{"formula": "Mg2FeGaMo2O8", "sg": "Pmma, orthorhombic", "xc": "r2SCAN+U", "highest magnetic moment on any atom [μ_B]": 3.77, "μ_0M_s [T]": 0.00, "energy advantage of parallel spin alignment over the best alternative arrangement [meV per magnetic atom]": -174.8}
{"formula": "Mg2Ti3", "sg": "P-3m1", "xc": "r²SCAN", "highest magnetic moment on any atom [μ_B]": 0.61, "μ_0M_s [T]": 0.00, "Fermi-level spin polarization magnitude [%]": 0.00, "energy advantage of parallel spin alignment over the best alternative arrangement [meV per magnetic atom]": -11}
{"formula": "Ta2MoC2", "sg": "P4/nmm, tetragonal", "xc": "r²SCAN", "theoretical density [g cm⁻³]": 13.19, "energy above the lowest-energy combination of other phases [meV per atom]": -33, "crystal binding energy relative to isolated atoms [eV atom⁻¹]": 7.95, "electronic density of states at the Fermi level N(EF) [per eV per atom]": 0.23}
{"formula": "CuTaWO7", "sg": "P21", "xc": "r2SCAN+rVV10", "remark": "the magnetic order is undecided", "highest magnetic moment on any atom [μ_B]": 0.70, "μ_0M_s [T]": 0.05, "Fermi-level spin polarization magnitude [%]": 51, "energy advantage of parallel spin alignment over the best alternative arrangement [meV per magnetic atom]": -5}
{"formula": "HfO(NO3)2", "sg": "I-4, tetragonal", "xc": "r2SCAN+rVV10", "volume per atom [Å³ per atom]": 14}
{"formula": "CuSc2O4", "sg": "P21/c, monoclinic", "xc": "r²SCAN", "energy advantage of parallel spin alignment over the best alternative arrangement [meV per magnetic atom]": -3}
{"formula": "Ni3OsO6", "sg": "R3, rhombohedral", "xc": "r2SCAN+U", "formation energy from the elements [eV atom⁻¹]": -1.2}
{"formula": "Ca2SnS4", "sg": "I-42d", "case": "no spin", "xc": "r2SCAN+rVV10", "formation energy from the elements [eV atom⁻¹]": -1.6}